- MnNb2O6 [Pbcn]: HSE06 hybrid DFT calculated smallest direct gap 3.37 eV